DFT results

Formula  Space group  System  Functional  Remark  Result
HfV3N2  Amm2  in the unit cell of HfZr3N2  DFT (r2SCAN)  doubtful  average distance from each atom to its closest neighbor 2.148 angstrom; ⟨dNN⟩ (V site, 3-fold coordination) 2.240 angstrom
Mg2ScCu  P4mm  -  PET-OMat-S (machine-learned potential)  without LO-TO splitting  highest Γ-point phonon frequency 237 cm⁻¹
chalcopyrite ZnGeAs2  I-42d  +3.6% biaxial strain in the (110) plane, other dimensions held  DFT (r2SCAN)  -  E_strained − E_unstrained 28.70 meV atom⁻¹; mean biaxial stress (tension positive) 5.219 GPa
cadmium germanium nitride  I-42d  ε_biax = +1.6% in the (001) plane, all other strains zero  DFT (r2SCAN)  -  average distance from each atom to its closest neighbor 1.988 angstrom; smallest first-neighbour distance of nitrogen 1.882 angstrom; distance from nitrogen to the furthest atom in its first coordination sphere 1.882 angstrom
Ti2PdIn  P4/mmm  -  HISS  -  density of electronic states g(E) within roughly 0.2 eV on either side of the Fermi level 0.854 states/eV per atom; average electron speed at the Fermi level 3.907 10⁵ m/s
VWCr2  Fm-3m  -  SOGGA  -  density of electronic states g(E) within roughly 0.2 eV on either side of the Fermi level 0.542 states/eV per atom; average electron speed at the Fermi level 5.214 10⁵ m/s
AgPbF6  P-1  -  hybrid DFT (HSE06)  without LO-TO splitting  highest Γ-point phonon frequency 544 cm⁻¹
Pt2PdSi  Fmmm  -  DFT (r2SCAN)  -  cell volume per atom 14.5 Å3/atom
Pb4At5I3  Cm  -  r2SCAN+rVV10  -  average distance between At and its 3 nearest neighbours 3.308 angstrom; average distance between I and its 3 nearest neighbours 3.245 angstrom
La2CoAg3Si4  C222  -  DFT (r2SCAN)  not the ground state  cell volume per atom 18.9 Å3/atom
LaYPdZn  F-43m  -  AM05  -  cell volume per atom 22.7 Å3/atom
Cu2InCoSe4  I-42m  -  hybrid DFT (HSE06)  -  calculated bandgap 0.00 eV